BH/Rh(111), 1.01 nm² cell by optB88-vdW//rev-vdW-DF2 => integral formation energy per adsorbate at 15.9 nm⁻², BH3(g)/H2(g) references -1.74 eV, integral formation energy per adsorbate at 17.9 nm⁻², BH3(g)/H2(g) references -1.53 eV, integral formation energy per adsorbate at 19.9 nm⁻², BH3(g)/H2(g) references -1.40 eV, integral formation energy per adsorbate at 23.8 nm⁻², BH3(g)/H2(g) references -1.08 eV
adsorbed OH on the Ni-terminated (100) surface of δ-Ni2Si (axis setting b < a < c), 1.05 nm² cell by optB88-vdW//rev-vdW-DF2 (remark: not checked against measurements) => integral formation energy per adsorbate at 1.0 nm⁻², H2O(g)/H2(g) references -0.70 eV, integral formation energy per adsorbate at 3.8 nm⁻², H2O(g)/H2(g) references -0.74 eV, integral formation energy per adsorbate at 5.7 nm⁻², H2O(g)/H2(g) references -0.66 eV
N(CH3)2/Mo(111), 1.2 nm² cell by optB88-vdW//rev-vdW-DF2 => coverage-dependent average formation energy per adsorbate, θ = 5.8 nm⁻², relative to CH4, NH3 and H2 in the gas phase 0.97 eV
an adlayer of atomic P on Ru(0001), 1.02 nm² cell by rev-vdW-DF2 => integral formation energy per adsorbate at 13.8 nm⁻², PH3(g)/H2(g) references -1.48 eV, integral formation energy per adsorbate at 15.7 nm⁻², PH3(g)/H2(g) references -1.26 eV
adlayer of N(CH3)2 on the Si-terminated (10-12) surface of NbSi2, 1.53 nm² cell by RPBE//rev-vdW-DF2 (remark: not checked against measurements; the surface itself rearranges; a forced packing, past saturation) => coverage-dependent average formation energy per adsorbate, θ = 6.5 nm⁻², relative to CH4, NH3 and H2 in the gas phase 3.29 eV, coverage-dependent average formation energy per adsorbate, θ = 7.2 nm⁻², relative to CH4, NH3 and H2 in the gas phase 3.76 eV
an adlayer of CH3C on Si-terminated NiSi2(111), 1.15 nm² cell by rev-vdW-DF2 (remark: not checked against measurements; the surface itself rearranges) => integral formation energy per adsorbate at 4.3 nm⁻², CH4(g)/H2(g) references 2.34 eV, integral formation energy per adsorbate at 5.2 nm⁻², CH4(g)/H2(g) references 2.32 eV, integral formation energy per adsorbate at 6.1 nm⁻², CH4(g)/H2(g) references 2.31 eV, integral formation energy per adsorbate at 6.9 nm⁻², CH4(g)/H2(g) references 2.36 eV, integral formation energy per adsorbate at 7.8 nm⁻², CH4(g)/H2(g) references 2.43 eV, integral formation energy per adsorbate at 8.7 nm⁻², CH4(g)/H2(g) references 2.55 eV
an adlayer of CH3C on Pt(111), 1.29 nm² cell by r2SCAN+rVV10//rev-vdW-DF2 => integral formation energy per adsorbate at 9.3 nm⁻², CH4(g)/H2(g) references 1.80 eV, integral formation energy per adsorbate at 10.1 nm⁻², CH4(g)/H2(g) references 1.94 eV, integral formation energy per adsorbate at 10.9 nm⁻², CH4(g)/H2(g) references 2.08 eV
adsorbed OH layer on Si-terminated h-MoSi2(10-11), 1.07 nm² cell by r2SCAN+rVV10//rev-vdW-DF2 (remark: not checked against measurements) => integral formation energy per adsorbate at 0.9 nm⁻², H2O(g)/H2(g) references -1.33 eV, integral formation energy per adsorbate at 9.4 nm⁻², H2O(g)/H2(g) references -1.20 eV
adlayer of CoCp on Al/Co-terminated CoAl(110), 1.6 nm² cell by RPBE//rev-vdW-DF2 (remark: not checked against measurements; may include the slab's own magnetism) => average formation energy per adsorbate at a coverage of 2.5 nm⁻², relative to bulk Co and gas-phase CH4 and H2 6.17 eV, average formation energy per adsorbate at a coverage of 3.1 nm⁻², relative to bulk Co and gas-phase CH4 and H2 6.50 eV
an adlayer of atomic C on Co/Si-terminated CoSi2(110), 1.21 nm² cell by rev-vdW-DF2 (remark: not checked against measurements; the surface itself rearranges; at best metastable in rev-vdW-DF2) => integral formation energy per adsorbate at 9.1 nm⁻², CH4(g)/H2(g) references 2.52 eV
atomic Cl adlayer on Al/Sc-terminated Al3Sc(111), 1.16 nm² cell by RPBE//rev-vdW-DF2 (remark: not checked against measurements) => average formation energy per adsorbed species at 0.9 per square nanometre, relative to Cl2 in the gas phase -2.23 eV, average formation energy per adsorbed species at 3.4 per square nanometre, relative to Cl2 in the gas phase -2.20 eV, average formation energy per adsorbed species at 5.2 per square nanometre, relative to Cl2 in the gas phase -2.13 eV, average formation energy per adsorbed species at 6.9 per square nanometre, relative to Cl2 in the gas phase -2.06 eV, average formation energy per adsorbed species at 8.6 per square nanometre, relative to Cl2 in the gas phase -1.95 eV, average formation energy per adsorbed species at 10.3 per square nanometre, relative to Cl2 in the gas phase -1.87 eV
an adlayer of CHC on Si-terminated PtSi(011) (axes b < a < c), 1.58 nm² cell by rev-vdW-DF2 (remark: not checked against measurements; the surface itself rearranges; at best metastable in rev-vdW-DF2; a forced packing, past saturation) => integral formation energy per adsorbate at 11.4 nm⁻², CH4(g)/H2(g) references 4.42 eV
NH2* adlayer on ε-TaN(10-11) (N termination), 1.12 nm² cell by RPBE//rev-vdW-DF2 (remark: not checked against measurements) => integral formation energy per adsorbate at 0.9 nm⁻², NH3(g)/H2(g) references -1.45 eV, integral formation energy per adsorbate at 3.6 nm⁻², NH3(g)/H2(g) references -1.40 eV, integral formation energy per adsorbate at 7.1 nm⁻², NH3(g)/H2(g) references -0.94 eV, integral formation energy per adsorbate at 8.9 nm⁻², NH3(g)/H2(g) references -0.66 eV, integral formation energy per adsorbate at 9.8 nm⁻², NH3(g)/H2(g) references -0.50 eV, integral formation energy per adsorbate at 10.7 nm⁻², NH3(g)/H2(g) references -0.35 eV
atomic phosphorus adsorbed as a layer on Al-terminated θ-CuAl2(001), 1.46 nm² cell by RPBE//rev-vdW-DF2 (remark: not checked against measurements; lies above a mixture of thinner and denser layers in rev-vdW-DF2) => integral formation energy per adsorbate at 2.7 nm⁻², PH3(g)/H2(g) references -1.27 eV
adlayer of atomic Si on Si-terminated ZrSi2(021) (axes c < a < b), 0.92 nm² cell by RPBE//rev-vdW-DF2 (remark: not checked against measurements; lies above a mixture of thinner and denser layers in rev-vdW-DF2) => integral formation energy per adsorbate at 4.4 nm⁻², SiH4(g)/H2(g) references -0.16 eV, integral formation energy per adsorbate at 7.6 nm⁻², SiH4(g)/H2(g) references -0.09 eV, integral formation energy per adsorbate at 8.7 nm⁻², SiH4(g)/H2(g) references -0.04 eV, integral formation energy per adsorbate at 13.1 nm⁻², SiH4(g)/H2(g) references 0.02 eV
CHC adlayer on the Si-terminated TiSi(210) surface (b < c < a), 0.97 nm² cell by RPBE//rev-vdW-DF2 (remark: not checked against measurements; the surface itself rearranges; at best metastable in rev-vdW-DF2; lies above a mixture of thinner and denser layers in rev-vdW-DF2) => integral formation energy per adsorbate at 8.2 nm⁻², CH4(g)/H2(g) references 4.13 eV
adlayer of TiCp on Si-terminated C49-TiSi2(021) (axes a < c < b), 1.36 nm² cell by rev-vdW-DF2 (remark: not checked against measurements; lies above a mixture of thinner and denser layers in rev-vdW-DF2) => average formation energy per adsorbate at a coverage of 3.7 nm⁻², relative to bulk Ti and gas-phase CH4 and H2 3.77 eV
adlayer of WCp on W(110), 1.14 nm² cell by r2SCAN+rVV10//rev-vdW-DF2 (remark: not checked against measurements; lies above a mixture of thinner and denser layers in rev-vdW-DF2) => average formation energy per adsorbate at a coverage of 1.8 nm⁻², relative to bulk W and gas-phase CH4 and H2 5.00 eV, average formation energy per adsorbate at a coverage of 2.6 nm⁻², relative to bulk W and gas-phase CH4 and H2 4.87 eV, average formation energy per adsorbate at a coverage of 4.4 nm⁻², relative to bulk W and gas-phase CH4 and H2 5.57 eV
adlayer of IrCp on Ir(111), 1.61 nm² cell by optB88-vdW//rev-vdW-DF2 (remark: not checked against measurements; at best metastable in rev-vdW-DF2; a forced packing, past saturation; lies above a mixture of thinner and denser layers in rev-vdW-DF2) => average formation energy per adsorbate at a coverage of 5.0 nm⁻², relative to bulk Ir and gas-phase CH4 and H2 5.82 eV
adlayer of ScCp on Sc/Si-terminated ScSi(010) (axes c < a < b), 1.16 nm² cell by r2SCAN+rVV10//rev-vdW-DF2 (remark: not checked against measurements; lies above a mixture of thinner and denser layers in rev-vdW-DF2) => average formation energy per adsorbate at a coverage of 2.6 nm⁻², relative to bulk Sc and gas-phase CH4 and H2 4.53 eV
CsCl-type RuSi(110) slab with Ru/Si termination and a CHC adsorbate layer, 0.97 nm² cell by optB88-vdW//rev-vdW-DF2 (remark: not checked against measurements; lies above a mixture of thinner and denser layers in rev-vdW-DF2) => integral formation energy per adsorbate at 8.2 nm⁻², CH4(g)/H2(g) references 3.82 eV
an adlayer of atomic H on Hf/N-terminated HfN(100), 1.03 nm² cell by optB88-vdW//rev-vdW-DF2 (remark: not checked against measurements; lies above a mixture of thinner and denser layers in rev-vdW-DF2; the program warned about an electronic state) => average formation energy per adsorbed species at 7.8 per square nanometre, relative to H2 in the gas phase -0.27 eV
OH adsorbed on Si/Ti-terminated Ti5Si3(0001), 1.44 nm² cell by rev-vdW-DF2 (remark: not checked against measurements; the surface itself rearranges; the program warned about an electronic state) => integral formation energy per adsorbate at 10.4 nm⁻², H2O(g)/H2(g) references -1.22 eV, integral formation energy per adsorbate at 14.6 nm⁻², H2O(g)/H2(g) references -1.05 eV
atomic H adlayer on Al/Ni-terminated NiAl(110), 0.94 nm² cell by r2SCAN+rVV10//rev-vdW-DF2 (remark: not checked against measurements) => average formation energy per adsorbed species at 14.9 per square nanometre, relative to H2 in the gas phase -0.25 eV, average formation energy per adsorbed species at 17.0 per square nanometre, relative to H2 in the gas phase -0.22 eV
atomic N adlayer on Ni/Si-terminated NiSi(111), 1.16 nm² cell by r2SCAN+rVV10//rev-vdW-DF2 (remark: not checked against measurements; the surface itself rearranges; lies above a mixture of thinner and denser layers in rev-vdW-DF2) => average formation energy per adsorbed species at 8.6 per square nanometre, relative to N2 in the gas phase -0.78 eV, average formation energy per adsorbed species at 12.1 per square nanometre, relative to N2 in the gas phase -0.72 eV
adsorbed SiF on the Si-terminated (112) surface of tetragonal WSi2, 1.24 nm² cell by optB88-vdW//rev-vdW-DF2 (remark: not checked against measurements; lies above a mixture of thinner and denser layers in rev-vdW-DF2; may be far too high, as forms that rebuild the surface were set aside) => coverage-dependent average formation energy per adsorbate, θ = 6.4 nm⁻², relative to HF, SiH4 and H2 in the gas phase -1.33 eV
atomic F adlayer on Al-terminated Al3Ta(110), 1.4 nm² cell by r2SCAN+rVV10//rev-vdW-DF2 (remark: not checked against measurements; the surface itself rearranges; lies above a mixture of thinner and denser layers in rev-vdW-DF2; may be far too high, as forms that rebuild the surface were set aside) => average formation energy per adsorbed species at 12.9 per square nanometre, relative to F2 in the gas phase -4.55 eV
N(CH3)2 adsorbed on Co/Si-terminated CoSi(100), 1.17 nm² cell by RPBE//rev-vdW-DF2 (remark: not checked against measurements; the surface itself rearranges; a forced packing, past saturation) => coverage-dependent average formation energy per adsorbate, θ = 6.8 nm⁻², relative to CH4, NH3 and H2 in the gas phase 3.78 eV
adlayer of TiCp on N/Ti-terminated TiN(100), 1.07 nm² cell by optB88-vdW//rev-vdW-DF2 (remark: not checked against measurements; lies above a mixture of thinner and denser layers in rev-vdW-DF2) => average formation energy per adsorbate at a coverage of 1.9 nm⁻², relative to bulk Ti and gas-phase CH4 and H2 4.45 eV
adsorbed CH3O on Si-terminated IrSi(011), with lattice axes ordered b < a < c, 1.57 nm² cell by r2SCAN+rVV10//rev-vdW-DF2 (remark: not checked against measurements) => coverage-dependent average formation energy per adsorbate, θ = 0.6 nm⁻², relative to CH4, H2O and H2 in the gas phase -0.28 eV, coverage-dependent average formation energy per adsorbate, θ = 2.5 nm⁻², relative to CH4, H2O and H2 in the gas phase -0.26 eV, coverage-dependent average formation energy per adsorbate, θ = 3.8 nm⁻², relative to CH4, H2O and H2 in the gas phase -0.26 eV, coverage-dependent average formation energy per adsorbate, θ = 5.1 nm⁻², relative to CH4, H2O and H2 in the gas phase -0.26 eV